At the r²SCAN+rVV10 level, rock salt GaN with Sc on 66.7% of the cation sites (stress-free, one quasi-random Sc32Ga16N48 cell) shows an effective CN of Ga of 5.9, an average bond length of Ga of 2.173 Å, an effective CN of Sc of 6.0, an average bond length of Sc of 2.216 Å, an effective CN of N of 5.9 and an average bond length of N of 2.201 Å.
At the optB88-vdW//r²SCAN+rVV10 level, (dimethylamino)dimethyl(3,3,3-trifluoropropyl)silane adsorbed on methylated amorphous SiO2 with 2.8 Si-CH3/nm² and 1.4 OH/nm² (model of SiOCH) (1.45 nm² cell) (remark: not checked against measurements; one patch of a glass that a learned potential made; the slab may have a lower form) shows an adsorption energy for molecular (undissociated) adsorption, negative if favorable of -1.15 eV.